We ran PET-MAD-S 1.6 (machine-learned potential) on Cd<sub>4</sub>SeSPo<sub>2</sub> (Aem2, #39) and found that its average volume per atom is 32.1 Å3/atom. When IrMg<sub>3</sub>O<sub>6</sub> (R-3, #148) is calculated with revTPSS, the average volume per atom is 10.9 Å3/atom. When SrSbAsO<sub>6</sub> (P312, #149) is calculated with SevenNet-l3i5 (machine-learned potential), the average volume per atom is 14.0 Å3/atom. When Al<sub>4</sub>CuIr<sub>2</sub> (R-3m, #166) (+0.5% biaxial strain in the (0001) plane) is calculated with r2SCAN, the average volume per atom is 14.7 Å3/atom.